When the gas-phase proton-transfer reaction Sn(OH)Cl₃ + H₂O → Sn(OH)₂Cl₂ + HCl is calculated with ωB97M-V//ωB97X-D3(BJ), the Eckart-barrier tunneling enhancement factor at the highest saddle point at 100 °C is 1, the Eckart-barrier tunneling enhancement factor at the highest saddle point at 200 °C is 1, the Eckart-barrier tunneling enhancement factor at the highest saddle point at 300 °C is 1 and the Eckart-barrier tunneling enhancement factor at the highest saddle point at 400 °C is 1.
We ran ωB97M-V//ωB97X-D3(BJ) on the protolytic cleavage of a ligand from RhCl(PF₃)₂ by (CH₃)₂NNH₂ yielding Rh(CH₃N(CH₃)NH)(PF₃)₂ and HCl in the gas phase and found that its Eckart-barrier tunneling enhancement factor at the highest saddle point at 100 °C is 1, its Eckart-barrier tunneling enhancement factor at the highest saddle point at 200 °C is 1, its Eckart-barrier tunneling enhancement factor at the highest saddle point at 300 °C is 1 and its Eckart-barrier tunneling enhancement factor at the highest saddle point at 400 °C is 1.
We ran ωB97M-V//ωB97X-D3(BJ) on the abstraction reaction of Al(CH₃CH(CH₃)O)(CH₃)₂ with CF₃ in the gas phase, yielding Al(CH₃C(CH₃)O)(CH₃)₂ and CHF₃ and found that its Eckart-barrier tunneling enhancement factor at the highest saddle point at 100 °C is 1, its Eckart-barrier tunneling enhancement factor at the highest saddle point at 200 °C is 0.99, its Eckart-barrier tunneling enhancement factor at the highest saddle point at 300 °C is 0.99 and its Eckart-barrier tunneling enhancement factor at the highest saddle point at 400 °C is 0.98.
We ran ωB97M-V//ωB97X-D3(BJ) on the gas-phase reaction of the precursor Rh(C₂H₄)₂(acac) with the co-reactant SiH₂Cl₂, giving Rh(SiH₂Cl)(C₂H₄)₂(acac)Cl by oxidative addition (acac: acetylacetonate) and found that its Eckart-barrier tunneling enhancement factor at the highest saddle point at 100 °C is 1, its Eckart-barrier tunneling enhancement factor at the highest saddle point at 200 °C is 1, its Eckart-barrier tunneling enhancement factor at the highest saddle point at 300 °C is 1 and its Eckart-barrier tunneling enhancement factor at the highest saddle point at 400 °C is 1.
We ran ωB97M-V//ωB97X-D3(BJ) on the protolytic cleavage of a ligand from VCl₄ by HN(CH₃)₂ yielding V(N(CH₃)₂)Cl₃ and HCl in the gas phase and found that its Eckart-barrier tunneling enhancement factor at the highest saddle point at 100 °C is 1.7, its Eckart-barrier tunneling enhancement factor at the highest saddle point at 200 °C is 1.4, its Eckart-barrier tunneling enhancement factor at the highest saddle point at 300 °C is 1.2 and its Eckart-barrier tunneling enhancement factor at the highest saddle point at 400 °C is 1.2.
We ran ωB97M-V//ωB97X-D3(BJ) on the gas-phase reaction Si(CH3)2(N(CH3)2)2 + Si(NH2)(OSiH3)3 → Si(CH3)2(NH2)(N(CH3)2) + Si(OSiH3)3(N(CH3)2) (second reactant: a molecular model of an amino group on oxide; surface modeled: silicon oxynitride) and found that its Eckart-barrier tunneling enhancement factor at the highest saddle point at 100 °C is 1, its Eckart-barrier tunneling enhancement factor at the highest saddle point at 200 °C is 1, its Eckart-barrier tunneling enhancement factor at the highest saddle point at 300 °C is 1 and its Eckart-barrier tunneling enhancement factor at the highest saddle point at 400 °C is 1.
When the gas-phase proton-transfer reaction TaCl₅ + CH₃CH₂OH → Ta(CH₃CH₂O)Cl₄ + HCl is calculated with ωB97M-V//ωB97X-D3(BJ), the Eckart-barrier tunneling enhancement factor at the highest saddle point at 100 °C is 1, the Eckart-barrier tunneling enhancement factor at the highest saddle point at 200 °C is 1, the Eckart-barrier tunneling enhancement factor at the highest saddle point at 300 °C is 1 and the Eckart-barrier tunneling enhancement factor at the highest saddle point at 400 °C is 1.
When the gas-phase oxygen transfer Rh(hfac)(CO)2 + N2O → RhO(hfac)(CO)2 + N2 (hfac: hexafluoroacetylacetonate) is calculated with ωB97M-V//ωB97X-D3(BJ), the κ_Eckart at 100 °C for the highest TS on the triplet path is 1.3, the κ_Eckart at 200 °C for the highest TS on the triplet path is 1.2, the κ_Eckart at 300 °C for the highest TS on the triplet path is 1.1 and the κ_Eckart at 400 °C for the highest TS on the triplet path is 1.1.
We ran ωB97M-V//ωB97X-D3(BJ) on the protolytic cleavage of a ligand from HfCl₄ by CH₃CH(CH₃)OH yielding Hf(CH₃CH(CH₃)O)Cl₃ and HCl in the gas phase and found that its Eckart-barrier tunneling enhancement factor at the highest saddle point at 100 °C is 1, its Eckart-barrier tunneling enhancement factor at the highest saddle point at 200 °C is 1, its Eckart-barrier tunneling enhancement factor at the highest saddle point at 300 °C is 1 and its Eckart-barrier tunneling enhancement factor at the highest saddle point at 400 °C is 1.
When the gas-phase reaction SiCl(CH₃)₂(N(CH₃)₂) + HCl → SiCl₂(CH₃)(N(CH₃)₂) + CH₄ is calculated with ωB97M-V//ωB97X-D3(BJ), the Eckart-barrier tunneling enhancement factor at the highest saddle point at 100 °C is 1.1, the Eckart-barrier tunneling enhancement factor at the highest saddle point at 200 °C is 1, the Eckart-barrier tunneling enhancement factor at the highest saddle point at 300 °C is 1 and the Eckart-barrier tunneling enhancement factor at the highest saddle point at 400 °C is 1.
We ran ωB97M-V//ωB97X-D3(BJ) on the gas-phase addition Mo((CH3)3CN)2(N(CH3)2)2 + HCl → Mo((CH3)3CNH)((CH3)3CN)(N(CH3)2)2Cl and found that its Eckart-barrier tunneling enhancement factor at the highest saddle point at 100 °C is 1, its Eckart-barrier tunneling enhancement factor at the highest saddle point at 200 °C is 1, its Eckart-barrier tunneling enhancement factor at the highest saddle point at 300 °C is 1 and its Eckart-barrier tunneling enhancement factor at the highest saddle point at 400 °C is 1.
When the bimolecular gas-phase exchange WOF₄ + SiCl₄ → WOClF₃ + SiCl₃F is calculated with ωB97M-V//ωB97X-D3(BJ), the Eckart-barrier tunneling enhancement factor at the highest saddle point at 100 °C is 1, the Eckart-barrier tunneling enhancement factor at the highest saddle point at 200 °C is 1, the Eckart-barrier tunneling enhancement factor at the highest saddle point at 300 °C is 1 and the Eckart-barrier tunneling enhancement factor at the highest saddle point at 400 °C is 1.
When the gas-phase protolysis TiCpCl2F + HF → TiCpClF2 + HCl is calculated with ωB97M-V//ωB97X-D3(BJ), the Eckart-barrier tunneling enhancement factor at the highest saddle point at 100 °C is 1.1, the Eckart-barrier tunneling enhancement factor at the highest saddle point at 200 °C is 1.1, the Eckart-barrier tunneling enhancement factor at the highest saddle point at 300 °C is 1.1 and the Eckart-barrier tunneling enhancement factor at the highest saddle point at 400 °C is 1.
When the gas-phase abstraction Rh(EtCp)(chd) + OH → Rh(cyclo[CH2CHCHCHCHCH])(EtCp) + H2O (chd: 1,3-cyclohexadiene) is calculated with ωB97M-V//ωB97X-D3(BJ), the Eckart-barrier tunneling enhancement factor at the highest saddle point at 100 °C is 1, the Eckart-barrier tunneling enhancement factor at the highest saddle point at 200 °C is 1, the Eckart-barrier tunneling enhancement factor at the highest saddle point at 300 °C is 1 and the Eckart-barrier tunneling enhancement factor at the highest saddle point at 400 °C is 1.
When the bimolecular gas-phase exchange Ta(CH₃)₃Cl₂ + Ga(CH₃)₃ → Ta(CH₃)₄Cl + Ga(CH₃)₂Cl is calculated with ωB97M-V//ωB97X-D3(BJ), the Eckart-barrier tunneling enhancement factor at the highest saddle point at 100 °C is 1, the Eckart-barrier tunneling enhancement factor at the highest saddle point at 200 °C is 1, the Eckart-barrier tunneling enhancement factor at the highest saddle point at 300 °C is 1 and the Eckart-barrier tunneling enhancement factor at the highest saddle point at 400 °C is 1.
We ran ωB97M-V//ωB97X-D3(BJ) on the bimolecular gas-phase exchange NbF₅ + SiCl(CH₃)₃ → NbClF₄ + SiF(CH₃)₃ and found that its Eckart-barrier tunneling enhancement factor at the highest saddle point at 100 °C is 1, its Eckart-barrier tunneling enhancement factor at the highest saddle point at 200 °C is 1, its Eckart-barrier tunneling enhancement factor at the highest saddle point at 300 °C is 1 and its Eckart-barrier tunneling enhancement factor at the highest saddle point at 400 °C is 1.
When the gas-phase oxidative addition RhCl3 + H2S → RhH(SH)Cl3 is calculated with ωB97M-V//ωB97X-D3(BJ), the κ_Eckart at 100 °C for the highest TS on the triplet path is 1.5, the κ_Eckart at 200 °C for the highest TS on the triplet path is 1.3, the κ_Eckart at 300 °C for the highest TS on the triplet path is 1.2 and the κ_Eckart at 400 °C for the highest TS on the triplet path is 1.1.
We ran ωB97M-V//ωB97X-D3(BJ) (ωB97X-V for some structures) on the bimolecular gas-phase exchange WH₂(O)Cl₂ + SiH₄ → WH₃(O)Cl + SiH₃Cl and found that its Eckart-barrier tunneling enhancement factor at the highest saddle point at 100 °C is 1.1, its Eckart-barrier tunneling enhancement factor at the highest saddle point at 200 °C is 1, its Eckart-barrier tunneling enhancement factor at the highest saddle point at 300 °C is 1 and its Eckart-barrier tunneling enhancement factor at the highest saddle point at 400 °C is 1.
When the gas-phase protolysis Ru(CH2CHCH2)2(cod) + HI → Ru(CH2CHCH2)(cod)I + CH3CHCH2 (cod: 1,5-cyclooctadiene) is calculated with ωB97M-V//ωB97X-D3(BJ), the Eckart-barrier tunneling enhancement factor at the highest saddle point at 100 °C is 2.6, the Eckart-barrier tunneling enhancement factor at the highest saddle point at 200 °C is 1.8, the Eckart-barrier tunneling enhancement factor at the highest saddle point at 300 °C is 1.5 and the Eckart-barrier tunneling enhancement factor at the highest saddle point at 400 °C is 1.3.
When the gas-phase protolysis SiCl4 + (CH3)2NNH2 → SiCl3NHN(CH3)2 + HCl is calculated with ωB97M-V//ωB97X-D3(BJ), the Eckart-barrier tunneling enhancement factor at the highest saddle point at 100 °C is 1, the Eckart-barrier tunneling enhancement factor at the highest saddle point at 200 °C is 1, the Eckart-barrier tunneling enhancement factor at the highest saddle point at 300 °C is 1 and the Eckart-barrier tunneling enhancement factor at the highest saddle point at 400 °C is 1.
We ran ωB97M-V//ωB97X-D3(BJ) on the gas-phase protolysis Ru(dmpd)2 + N2H4 → Ru(NH2NH)(dmpd) + Hdmpd (Hdmpd: 2,4-dimethyl-1,3-pentadiene, dmpd: 2,4-dimethylpentadienyl) and found that its Eckart-barrier tunneling enhancement factor at the highest saddle point at 100 °C is 1, its Eckart-barrier tunneling enhancement factor at the highest saddle point at 200 °C is 1, its Eckart-barrier tunneling enhancement factor at the highest saddle point at 300 °C is 1 and its Eckart-barrier tunneling enhancement factor at the highest saddle point at 400 °C is 1.
When the vapor-phase conversion of IrCl(CO)₂ and N₂O to IrOCl(CO)₂ and N₂ via oxygen transfer is calculated with ωB97M-V//ωB97X-D3(BJ), the Eckart-barrier tunneling enhancement factor at the highest saddle point of the singlet route at 100 °C is 1.4, the Eckart-barrier tunneling enhancement factor at the highest saddle point of the singlet route at 200 °C is 1.2, the Eckart-barrier tunneling enhancement factor at the highest saddle point of the singlet route at 300 °C is 1.1 and the Eckart-barrier tunneling enhancement factor at the highest saddle point of the singlet route at 400 °C is 1.1.
When the gas-phase protolysis TiBr4 + PH3 → Ti(PH2)Br3 + HBr is calculated with ωB97M-V//ωB97X-D3(BJ), the Eckart-barrier tunneling enhancement factor at the highest saddle point at 100 °C is 1.3, the Eckart-barrier tunneling enhancement factor at the highest saddle point at 200 °C is 1.2, the Eckart-barrier tunneling enhancement factor at the highest saddle point at 300 °C is 1.1 and the Eckart-barrier tunneling enhancement factor at the highest saddle point at 400 °C is 1.1.
When the gas-phase protolysis Ta(N(CH3)2)5 + N2H4 → Ta(N(CH3)2)4(NH2NH) + HN(CH3)2 is calculated with ωB97M-V//ωB97X-D3(BJ), the Eckart-barrier tunneling enhancement factor at the highest saddle point at 100 °C is 3.5, the Eckart-barrier tunneling enhancement factor at the highest saddle point at 200 °C is 2.2, the Eckart-barrier tunneling enhancement factor at the highest saddle point at 300 °C is 1.7 and the Eckart-barrier tunneling enhancement factor at the highest saddle point at 400 °C is 1.5.
When the gas-phase protolysis WBr5 + HI → WBr4I + HBr is calculated with ωB97M-V//ωB97X-D3(BJ), the Eckart-barrier tunneling enhancement factor at the highest saddle point at 100 °C is 1.2, the Eckart-barrier tunneling enhancement factor at the highest saddle point at 200 °C is 1.2, the Eckart-barrier tunneling enhancement factor at the highest saddle point at 300 °C is 1.1 and the Eckart-barrier tunneling enhancement factor at the highest saddle point at 400 °C is 1.1.
When the gas-phase proton-transfer reaction Ga(C₂H₅)₂F + HF → Ga(C₂H₅)F₂ + C₂H₆ is calculated with ωB97M-V//ωB97X-D3(BJ), the Eckart-barrier tunneling enhancement factor at the highest saddle point at 100 °C is 1.9, the Eckart-barrier tunneling enhancement factor at the highest saddle point at 200 °C is 1.5, the Eckart-barrier tunneling enhancement factor at the highest saddle point at 300 °C is 1.3 and the Eckart-barrier tunneling enhancement factor at the highest saddle point at 400 °C is 1.2.
When the gas-phase protolysis GaH2F + H2 → GaH3 + HF is calculated with ωB97M-V//ωB97X-D3(BJ), the Eckart-barrier tunneling enhancement factor at the highest saddle point at 100 °C is 1.9, the Eckart-barrier tunneling enhancement factor at the highest saddle point at 200 °C is 1.5, the Eckart-barrier tunneling enhancement factor at the highest saddle point at 300 °C is 1.3 and the Eckart-barrier tunneling enhancement factor at the highest saddle point at 400 °C is 1.2.
When the insertion SiCl(CH₃)₃(g) + GeH₂(g) → CH₃GeH₂SiCl(CH₃)CH₃(g) is calculated with ωB97M-V//ωB97X-D3(BJ), the Eckart-barrier tunneling enhancement factor at the highest saddle point at 100 °C is 1, the Eckart-barrier tunneling enhancement factor at the highest saddle point at 200 °C is 1, the Eckart-barrier tunneling enhancement factor at the highest saddle point at 300 °C is 1 and the Eckart-barrier tunneling enhancement factor at the highest saddle point at 400 °C is 1.
We ran ωB97M-V//ωB97X-D3(BJ) on the gas-phase abstraction Ru(CH3)Cp(CO)2 + CH3 → Ru(CH2)Cp(CO)2 + CH4 and found that its Eckart-barrier tunneling enhancement factor at the highest saddle point at 100 °C is 9.9, its Eckart-barrier tunneling enhancement factor at the highest saddle point at 200 °C is 3.8, its Eckart-barrier tunneling enhancement factor at the highest saddle point at 300 °C is 2.4 and its Eckart-barrier tunneling enhancement factor at the highest saddle point at 400 °C is 1.9.
We ran ωB97M-V//ωB97X-D3(BJ) on the gas-phase protolysis Ni(CH2CHCH2)Cp + HN(CH3)2 → Ni(N(CH3)2)Cp + CH3CHCH2 and found that its κ_Eckart at 100 °C for the highest TS on the triplet path is 3.8, its κ_Eckart at 200 °C for the highest TS on the triplet path is 2.2, its κ_Eckart at 300 °C for the highest TS on the triplet path is 1.7 and its κ_Eckart at 400 °C for the highest TS on the triplet path is 1.5.
We ran ωB97M-V//ωB97X-D3(BJ) on the gas-phase ligand exchange IrCl3 + SiH2Cl2 → IrHCl2 + SiHCl3 and found that its Eckart-barrier tunneling enhancement factor at the highest saddle point at 100 °C is 1, its Eckart-barrier tunneling enhancement factor at the highest saddle point at 200 °C is 1, its Eckart-barrier tunneling enhancement factor at the highest saddle point at 300 °C is 1 and its Eckart-barrier tunneling enhancement factor at the highest saddle point at 400 °C is 1.
When the gas-phase proton-transfer reaction Ti(CH₃)Cl₃ + CH₃OH → Ti(CH₃O)(CH₃)Cl₂ + HCl is calculated with ωB97M-V//ωB97X-D3(BJ), the Eckart-barrier tunneling enhancement factor at the highest saddle point at 100 °C is 1.3, the Eckart-barrier tunneling enhancement factor at the highest saddle point at 200 °C is 1.2, the Eckart-barrier tunneling enhancement factor at the highest saddle point at 300 °C is 1.1 and the Eckart-barrier tunneling enhancement factor at the highest saddle point at 400 °C is 1.1.